[PBEsol] Al₂RhLi in #225: bulk elastic modulus = 129 GPa
[PBEsol] ZnBeSe₂ in #160, +1% biaxial strain in the (0001) plane: bulk elastic modulus = 67 GPa
[PET-OMat-S (machine-learned potential)] Re₂Ta in #164: bulk elastic modulus = 285 GPa
[PBEsol] MgGeN₂ (magnesium germanium nitride) in #156, -0.75% biaxial strain in the (0001) plane: bulk elastic modulus = 144 GPa
[PET-OMAD-S (machine-learned potential)] Ga4PAs3 in P-43m: bulk elastic modulus = 67 GPa
[PBEsol] LaRh2Si2 in I4/mmm: bulk elastic modulus = 144 GPa
[PBEsol] half-Heusler PtHfGe in #216, -1% biaxial strain in the (110) plane: bulk elastic modulus = 173 GPa
[PET-OMAD-S (machine-learned potential)] diamond cubic Si in Fd-3m: bulk elastic modulus = 88 GPa [experiment: bulk modulus 97.83 GPa (diamond, single crystal, from stiffness constants)]
[PBEsol] Al₂ScN₃ in #156: bulk elastic modulus = 176 GPa
[r2SCAN] TaSiC₂ in #156: bulk elastic modulus = 209 GPa
[LDA] wurtzite zinc telluride in #186: bulk elastic modulus = 57 GPa [experiment: ZnTe (zincblende, F-43m): bulk modulus 51 GPa]
[PBEsol] GaAlHgS₄ in #82: bulk elastic modulus = 41 GPa
[PET-OMat-S (machine-learned potential)] NbTiC in #156 (remark: doubtful: the cell is unstable against strain in DFT): bulk elastic modulus = 166 GPa
[PBEsol] Al₄CuTi in #139: bulk elastic modulus = 83 GPa
[PBEsol] HfTaC₂ in #123: bulk elastic modulus = 297 GPa
[LDA] B1 caesium hydride: bulk elastic modulus = 12 GPa [experiment: bulk modulus 8 GPa (NaCl structure)]